PBEsol gives CaO [Cmcm] an energy relative to the rocksalt structure of 88.60 meV/atom.